DFT results

Q: What does DFT (LDA) give for ordered NiGe0.5Si0.5 (Pmc2_1, #26) (remark: doubtful: it includes the strain energy of another functional's geometry)?
A: The enthalpy of formation is -0.40 eV atom⁻¹.

Task: estimate the DFT-HSE06 result for a free-standing 2D crystal of ordered Sn0.5Si0.5SSe (Pm, #6) (2-layer slab) (remark: doubtful).
Answer: EA 5.25 eV